DFT (PBEsol) run on intermetallic TiIr5 (F-43m, no. 216), at the lattice parameters of TiCo5 finished: bulk elastic modulus = 997 GPa
SevenNet-l3i5 (machine-learned potential) run on intermetallic SrPd2In (P63/mmc, no. 194) finished: bulk elastic modulus = 50 GPa
DFT (PBEsol) run on Nb2V2Si4As3P (I4mm) finished: bulk elastic modulus = 168 GPa
SevenNet-l3i5 (machine-learned potential) run on Yb2NiPdSb2 (P-4m2) finished: bulk elastic modulus = 68 GPa
r2SCAN meta-GGA run on intermetallic Cu4NiAl5 (P4/mmm, no. 123) finished: bulk elastic modulus = 144 GPa
PET-MAD-S 1.6 (machine-learned potential) run on CsKH2Cl4 (I422, no. 97) finished: bulk elastic modulus = 15 GPa
DFT-LDA run on Ir2CdGa (Fm-3m) finished: bulk elastic modulus = 236 GPa
PET-OMat-S (machine-learned potential) run on titanium vanadium lead germanide (TiV3Pb2Ge2) (P3m1, no. 156) finished: bulk elastic modulus = 86 GPa
DFT (PBEsol) run on barium iron iridium oxide (BaFeIrO6) (P312, no. 149), under 1.5 GPa finished: bulk elastic modulus = 108 GPa
HSEsol run on Rb2SeI6 (Fm-3m) finished: bulk elastic modulus = 13 GPa
PET-MAD-S 1.6 (machine-learned potential) run on indium scandium nitride (InSc3N4) (Imm2, no. 44) finished: bulk elastic modulus = 154 GPa
MACE-MPA-0 (machine-learned potential) run on W5SiN6 (P3m1, no. 156) finished: bulk elastic modulus = 239 GPa
HSE12s run on intermetallic Sr3Al (P4/mmm, no. 123) finished: bulk elastic modulus = 17 GPa
r2SCAN meta-GGA run on intermetallic Sc2AuIn (P4/mmm, no. 123) finished: bulk elastic modulus = 88 GPa
DFT (PBEsol) run on 2H-SiC (P63mc) finished: bulk elastic modulus = 223 GPa; vs measured: SiC (β (cubic), F-43m): bulk modulus = 224 GPa
MACE-MPA-0 (machine-learned potential) run on niobium iridium silicide (NbIrSi) (P-62m, no. 189) finished: bulk elastic modulus = 259 GPa
PET-MAD-S 1.6 (machine-learned potential) run on LiGeP (P63mc) finished: bulk elastic modulus = 46 GPa
PET-MAD-S 1.6 (machine-learned potential) run on potassium calcium zirconium selenide (K2CaZrSe4) (P2/m, no. 10) finished: bulk elastic modulus = 39 GPa
DFT-LDA run on Tl2HCl (P4/mmm) finished: bulk elastic modulus = 27 GPa
r2SCAN meta-GGA run on intermetallic Co2PdPtFe8 (C2/m, no. 12) finished: bulk elastic modulus = 182 GPa
DFT (PBEsol) run on titanium nitride (TiN) (P-6m2, no. 187) finished: bulk elastic modulus = 274 GPa; vs measured: TiN (rock-salt, Fm-3m): bulk modulus = 318 GPa
r2SCAN meta-GGA run on intermetallic EuNi2In2 (C2/m, no. 12) finished: bulk elastic modulus = 71 GPa
r2SCAN meta-GGA run on TaGe2 (Pnma) finished: bulk elastic modulus = 154 GPa
PET-OMat-S (machine-learned potential) run on palladium germanide (Pd2Ge3) (P63/mmc, no. 194) finished: bulk elastic modulus = 96 GPa